First-principles data

rSCAN gives CoNiPtSi₃ (Pm, no. 6) (remark: doubtful: it includes the strain energy of another functional's geometry) a formation energy referenced to the P21/m phases of CoNi₂Si₃ and CoPt₂Si₃ of 10.90 meV atom⁻¹.